DFT results

According to HISS, a Si dangling bond (backed by three O) near the interface of SiO2 on Si(001) (model 2) (2.6 Å into the amorphous SiO2 from interface 1, total charge +1, reaction: Si-H + H on an anion → bare Si + H2) (remark: one path at one site in one model; the same calculation in HSE06 missed its lab check) has a transition state (TS) energy with the noninteracting neutral dangling bond, H2 gas molecule and Si valence-band-edge hole as the reference of 0.11 eV and an EFS relative to isolated DB⁰ + H2(g) + h⁺ at the Si VBM of -0.31 eV. According to r²SCAN, a near-interface N dangling bond back-bonded to two Si for Si3N4 on Si(001) (0.0 Å into the Si from interface 2, total charge +1, reaction: among the atoms of N-H + H in a bond of the channel, a step that breaks Si-H and Si-H and forms Si-Si and N-H) (remark: one path at one site in one model; a more direct path may be much lower; the same calculation in HSE06 missed its lab check) has a transition state (TS) energy with the noninteracting neutral dangling bond, H2 gas molecule and Si valence-band-edge hole as the reference of -1.03 eV. At the HSE06 level, near-interface Si dangling bond (back bonds: 2 Si, 1 O) in HfO2 on Si(001) (0.4 Å into the Si from interface 1, the upper (001) face of Si against HfO2, total charge +1, reaction: Si-H + H on an anion → bare Si + H2) (remark: one path at one site in one model; a doubtful saddle; no saddle lies above both ends; more than one step, with one saddle converged; this method missed its lab check) shows a transition state (TS) energy with the noninteracting neutral dangling bond, H2 gas molecule and Si valence-band-edge hole as the reference of -0.19 eV. According to r²SCAN, near-interface Si dangling bond (back bonds: 2 Si, 1 O) in Al2O3 on Si(001) (0.6 Å into the Si from interface 1, the upper (001) face of Si against Al2O3, total charge +1, reaction: Si-H + H in a bond of the channel → bare Si + H2) (remark: one path at one site in one model; an end point may not be fully relaxed; more than one step, with one saddle converged; the same calculation in HSE06 missed its lab check) has a transition state (TS) energy with the noninteracting neutral dangling bond, H2 gas molecule and Si valence-band-edge hole as the reference of 0.56 eV. At the HSE06 level, an unsaturated bond on Si coordinated by two Si atoms and one O atom close to where the HfO2/SiO2 film meets the Si(001) surface (model 2) (0.5 Å into the Si from interface 1, the upper (001) face of Si against SiO2, total charge +1, reaction: Si-H + H on an anion → bare Si + H2) (remark: one path at one site in one model; this method missed its lab check) shows a transition state (TS) energy with the noninteracting neutral dangling bond, H2 gas molecule and Si valence-band-edge hole as the reference of 0.40 eV and an EFS relative to isolated DB⁰ + H2(g) + h⁺ at the Si VBM of -0.32 eV. At the HSE06 level, Si dangling-bond defect of the N_2O≡Si type near the interface of Si4O5N2 on Si(001) (1.9 Å into the amorphous Si4O5N2 from interface 1, total charge +1, reaction: Si-H + H on an anion → bare Si + H2) (remark: one path at one site in one model; the bonds that change differ from those named; not checked against measurements) shows a transition state (TS) energy with the noninteracting neutral dangling bond, H2 gas molecule and Si valence-band-edge hole as the reference of -0.06 eV and an EFS relative to isolated DB⁰ + H2(g) + h⁺ at the Si VBM of -1.18 eV. At the HSE06 level, Si dangling-bond defect of the N_2O≡Si type near the interface of Si2N2O on Si(001) (3.4 Å into the amorphous Si2N2O from interface 2, total charge +1, reaction: Si-H + H on an anion → bare Si + H2) (remark: one path at one site in one model; the bonds that change differ from those named; not checked against measurements) shows a transition state (TS) energy with the noninteracting neutral dangling bond, H2 gas molecule and Si valence-band-edge hole as the reference of -0.27 eV and an EFS relative to isolated DB⁰ + H2(g) + h⁺ at the Si VBM of -1.01 eV.